Computed values

[DFT (PBE)] Ag₆AlBi (Pmm2), Mg atom occupying an Al lattice site, 1-in-4 replacement: lattice constant a = 4.753 Å, lattice constant b = 6.397 Å, lattice constant c = 5.091 Å, mean distance from the doped site to its 12 nearest neighbours = 2.994 Å, change in volume per atom = 0.346 %
[PET-MAD-S 1.6+D3(BJ) (machine-learned potential)] cassiterite (SnO₂), neutral vacancy on the O sublattice, supercell of 24 atoms, under tin-rich conditions: formation energy = 2.42 eV
[r2SCAN meta-GGA] WMoAl₁₀ (P312): lattice constant a = 4.865 Å, lattice constant c = 8.831 Å
[optB88-vdW] orthorhombic PdSe₂ (Pbca): density of states within about 0.4 eV of the Fermi level = 0.597 states/eV per atom
[r2SCAN meta-GGA] hexagonal close-packed Ru (0001) surface, 6.4 Å slab: density of states within about 0.2 eV of the Fermi level = 0.874 states/eV per atom
[DFT (PBEsol)] Zr₄AlPb (112̄0) surface (P6̄m2), 7.5 Å slab: surface energy = 1.58 J/m2
[DFT (PBE)] SiGe (C2/m), neutral vacancy on the Si sublattice (site 2 of 3), supercell of 36 atoms, under silicon-rich conditions: formation energy = 3.14 eV
[DFT (PBE)] In₂AlPAs₂ (112̄0) surface (P3m1), 6.3 Å slab: electron affinity = 4.61 eV
[EAM (force field)] L12 AlCo₃: bulk modulus = 133 GPa
[DFT (PBE)] SnGeO₄ (001) surface (P2₁/c), 7.5 Å slab: electron affinity = 6.61 eV
[DFT (PBE)] Zn₅S₂Se₂Te (R3m): volume = 23.3 Å³/atom
[DFT (PBE)] CaGaN (P4/nmm), Hf atom occupying a Ca lattice site, 1-in-8 replacement: lattice constant a = 3.561 Å, lattice constant c = 7.424 Å, mean distance from the doped site to its 5 nearest neighbours = 2.248 Å, change in volume per atom = -3.313 %